compound  case  method  remark  result
Al(111) (clean surface)  Br atom (bonded to Al of the surface) of reacted HBr (split into Br (on Al) and H (on Al)), coverage 0.91 per nm²  r2SCAN+rVV10  other products may be lower  Br–Al bond length to the surface 2.37 Å; z coordinate relative to the highest non-hydrogen atom of the slab without adsorbate 2.7 Å
pristine NiAl (110) facet  Br atom (bonded to Al and 2 Ni of the surface; one of 2 alike) of reacted Br2 (split into 2 × Br (on Al and Ni)), coverage 1.08 per nm²  r2SCAN+rVV10  other products may be lower  Br–Al bond length to the surface 2.52 Å; minimum adsorbate–substrate bond length d(Br–Ni) 2.54 Å; longest Br–Ni bond length to the surface 2.57 Å; z coordinate relative to the highest non-hydrogen atom of the slab without adsorbate 1.9 Å
pristine AlN (10-10) facet  Br atom (bonded to Al of the surface) of reacted HBr (split into Br (on Al) and H (on N)), coverage 1.08 per nm²  r2SCAN+rVV10  other products may be lower  Br–Al bond length to the surface 2.31 Å; z coordinate relative to the highest non-hydrogen atom of the slab without adsorbate 2.3 Å